| crystal | symmetry | system | theory | result |
|---|---|---|---|---|
| HgCd2SeS2 | Cmc21 | - | r2SCAN+rVV10 | lattice thermal conductivity in its best direction at 300 K by the Boltzmann equation in r2SCAN 1.15 W/(m K) |
| Cs4BiZnInTe3 | Pma2 | temperature: 300 | r2SCAN meta-GGA | lattice thermal conductivity in its best direction at 300 K by the Boltzmann equation in r2SCAN 0.66 W/(m K); mean lattice thermal conductivity with one isotope of each element at 300 K by the Boltzmann equation in r2SCAN 0.40 W/(m K); share of the heat-carrying phonons' scattering that is by four-phonon collisions at 300 K by the Boltzmann equation in r2SCAN 10.3 %; free path beyond which half of the heat is carried at 300 K by the Boltzmann equation in r2SCAN 14.9 nm; lattice thermal conductivity along a at 300 K by the Boltzmann equation in r2SCAN 0.66 W/(m K); lattice thermal conductivity along b at 300 K by the Boltzmann equation in r2SCAN 0.24 W/(m K) |
| BeGa2O4 | R-3 | temperature: 300 | r2SCAN meta-GGA | lattice thermal conductivity in its best direction at 300 K by the Boltzmann equation in r2SCAN 19.47 W/(m K); mean lattice thermal conductivity with one isotope of each element at 300 K by the Boltzmann equation in r2SCAN 14.35 W/(m K); share of the heat-carrying phonons' scattering that is by four-phonon collisions at 300 K by the Boltzmann equation in r2SCAN 4.7 %; free path beyond which half of the heat is carried at 300 K by the Boltzmann equation in r2SCAN 108.4 nm; lattice thermal conductivity along a at 300 K by the Boltzmann equation in r2SCAN 11.58 W/(m K); lattice thermal conductivity along b at 300 K by the Boltzmann equation in r2SCAN 11.58 W/(m K) |
| ordered MgSe0.5S0.5 | P-4m2 | - | r2SCAN meta-GGA | lattice thermal conductivity in its best direction at 300 K by the Boltzmann equation in r2SCAN 22.08 W/(m K) |